DFT results

At the RPBE//rev-vdW-DF2 level, the elementary step CH3N(C)CHCN(C)CH3* + * → CH3N(C)CHC* + CH3NC* on Co(0001) shows an activation barrier from the adsorbed reactant of 0.88 eV.
At the RPBE//rev-vdW-DF2 level, the elementary step cyclo[CCHCH(O)CHCH]* → cyclo[CCCH(O)CHCH]* + H* on the Mo(321) surface shows an activation barrier from the adsorbed reactant of 0.21 eV.
At the r2SCAN+rVV10//rev-vdW-DF2 level, CH2C* dissociation to CHC* + H* at the (111) surface of rhodium (remark: the same calculation in rev-vdW-DF2 missed its lab check; the slab's lower magnetic state isn't used) shows an activation barrier from the adsorbed reactant of 1.17 eV.
According to r2SCAN+rVV10//rev-vdW-DF2, bond scission in Mo(CO)4* to give Mo(CO)3* and CO* on a β-Mo2N(001) slab terminated by Mo and N atoms (remark: the same calculation in rev-vdW-DF2 missed its lab check; a bond is so stretched that an adsorbate may be little more than its pieces; a ligand is bound by another atom than usual; the saddle has no imaginary mode on a rigid slab) has an activation barrier from the adsorbed reactant of 0.48 eV.
According to r2SCAN+rVV10//rev-vdW-DF2, CH3C(CH2)OH* dissociation to CH3C(CH)OH* + H* at the (10-11) surface of ruthenium (remark: the same calculation in rev-vdW-DF2 missed its lab check) has an activation barrier from the adsorbed reactant of 0.34 eV and an energy of the transition state relative to the gas-phase reactant of -1.71 eV.
According to r2SCAN+rVV10//rev-vdW-DF2, the reaction cyclo[C(CHCH)CHCHCHCH]* → cyclo[C(CHCH)CCHCHCH]* + H* on Ir(211) (remark: the same calculation in rev-vdW-DF2 missed its lab check) has an activation barrier from the adsorbed reactant of 0.73 eV.
At the r2SCAN+rVV10//rev-vdW-DF2 level, bond scission in adsorbed CH3OH yielding CH3O* + H* on the Ni/Si termination of NiSi(010) (Miller indices for b < a < c) (remark: the same calculation in rev-vdW-DF2 missed its lab check) shows an activation barrier from the adsorbed reactant of 0.13 eV and an energy of the transition state relative to the gas-phase reactant of -0.92 eV.
According to r2SCAN+rVV10//rev-vdW-DF2, the surface reaction PO_ad → O_ad + P_ad on the Ni termination of δ-Ni2Si(100) (unit cell with b < a < c) (remark: the same calculation in rev-vdW-DF2 missed its lab check) has an activation barrier from the adsorbed reactant of 0.08 eV.
According to r2SCAN+rVV10//rev-vdW-DF2, the reaction CH2CCHCHCHCHCC* → CH2CCHCH* + CHCHCC* on Si-terminated PtSi(011) (axes b < a < c) (remark: the same calculation in rev-vdW-DF2 missed its lab check; a much lower path may exist) has an activation barrier from the adsorbed reactant of 2.06 eV.
At the RPBE//rev-vdW-DF2 level, the reaction Mo(OH)* → MoO* + H* on Mo/Si-terminated tetragonal MoSi2(110) shows an activation barrier from the adsorbed reactant of 1.44 eV.
According to optB88-vdW//rev-vdW-DF2, SiH2I2(ads) → SiH2I(ads) + I(ads) on Si-terminated Mo3Si(110) (remark: the same calculation in rev-vdW-DF2 missed its lab check; it probably has a faster way to split) has an activation barrier from the adsorbed reactant of 0.16 eV and an energy of the transition state relative to the gas-phase reactant of -1.58 eV.
According to optB88-vdW//rev-vdW-DF2, the reaction SiBr2I* → SiBr2* + I* on Si-terminated TaSi2(10-12) (remark: the same calculation in rev-vdW-DF2 missed its lab check) has an activation barrier from the adsorbed reactant of 0.08 eV.
At the r2SCAN+rVV10//rev-vdW-DF2 level, the decomposition of chemisorbed or physisorbed TiNCl3 to surface-bound TiNCl2 and Cl on N/Ti-terminated TiN(100) (remark: the same calculation in rev-vdW-DF2 missed its lab check) shows an activation barrier from the adsorbed reactant of 0.72 eV.
According to r2SCAN+rVV10//rev-vdW-DF2, Al(CH3)F* dissociation to Al(CH3)* + F* at the (110) surface of tungsten (remark: the same calculation in rev-vdW-DF2 missed its lab check) has an activation barrier from the adsorbed reactant of 0.48 eV.
According to r2SCAN+rVV10//rev-vdW-DF2, the reaction Al(N(CH3)2)(Cp)* → Al(N(CH3)2)* + (Cp)* on Al-terminated γ-TiAl(110) (remark: the same calculation in rev-vdW-DF2 missed its lab check; the slab's lower magnetic state isn't used) has an activation barrier from the adsorbed reactant of 0.93 eV.
According to RPBE//rev-vdW-DF2, the reaction CH2C* → CHC* + H* on Co/Si-terminated CoSi(100) has an activation barrier from the adsorbed reactant of 1.00 eV.